tetragonal Zn₃AuSc₄ (space group P4/mmm); DFT-r2SCAN; electrons per atom (filled shells, Sc 3d): 2.1; band centre from the Fermi level (filled shells, Sc 3d): -1.83 eV; electrons per atom (filled shells, Au 5d): 9.5; band centre from the Fermi level (filled shells, Au 5d): -5.33 eV; electrons per atom (filled shells, Zn 3d): 9.9; band centre from the Fermi level (filled shells, Zn 3d): -7.35 eV
double perovskite TiMgLa₂O₆; DFT-r2SCAN; electrons per atom (filled shells, La 5d): 1.1; band centre from the valence band top (filled shells, La 5d): -2.38 eV; electrons per atom (filled shells, La 4f): 0.2; band centre from the valence band top (filled shells, La 4f): -1.41 eV; electrons per atom (filled shells, Ti 3d): 1.9; band centre from the valence band top (filled shells, Ti 3d): -2.81 eV
triclinic C₈H₆BrN₃O (space group P1̄); r2SCAN+rVV10; electrons per atom (filled shells, N 2p): 3.0; band centre from the valence band top (filled shells, N 2p): -4.70 eV; electrons per atom (filled shells, Br 4p): 5.0; band centre from the valence band top (filled shells, Br 4p): -2.09 eV
orthorhombic Sn₄Ag₄La₃ (space group Immm); DFT-r2SCAN; electrons per atom (filled shells, Sn 5s): 1.4; band centre from the Fermi level (filled shells, Sn 5s): -7.41 eV; electrons per atom (filled shells, Sn 5p): 3.1; band centre from the Fermi level (filled shells, Sn 5p): -2.12 eV
monoclinic SnAu₂Pd₈ (space group C2/m); DFT-r2SCAN; electrons per atom (filled shells, Pd 4d): 9.4; band centre from the Fermi level (filled shells, Pd 4d): -2.38 eV; electrons per atom (filled shells, Au 5d): 9.7; band centre from the Fermi level (filled shells, Au 5d): -3.98 eV; electrons per atom (filled shells, Sn 5s): 1.3; band centre from the Fermi level (filled shells, Sn 5s): -8.23 eV
Cs2Rb5O2Br3 (space group I4/mmm); r2SCAN+rVV10; electrons per atom (filled shells, Cs 5p): 5.9; band centre from the valence band top (filled shells, Cs 5p): -9.42 eV; electrons per atom (filled shells, Rb 4p): 6.0; band centre from the valence band top (filled shells, Rb 4p): -11.61 eV; electrons per atom (filled shells, O 2p): 5.5; band centre from the valence band top (filled shells, O 2p): -0.53 eV
KPaOS2 (space group P4/mmm); DFT-r2SCAN; electrons per atom (filled shells, O 2p): 4.5; band centre from the valence band top (filled shells, O 2p): -3.92 eV; electrons per atom (filled shells, S 3p): 4.6; band centre from the valence band top (filled shells, S 3p): -1.66 eV
C16H12N6S4Zn (space group P-1); r2SCAN+rVV10; electrons per atom (filled shells, Zn 3d): 9.9; band centre from the valence band top (filled shells, Zn 3d): -5.83 eV; electrons per atom (filled shells, C 2p): 2.6; band centre from the valence band top (filled shells, C 2p): -5.16 eV; electrons per atom (filled shells, N 2p): 3.9; band centre from the valence band top (filled shells, N 2p): -5.26 eV